DFT results

We ran LAK on WMo2Ga in P42/mmc and found that its density of states within about 0.4 eV of the Fermi level is 0.395 states/eV per atom.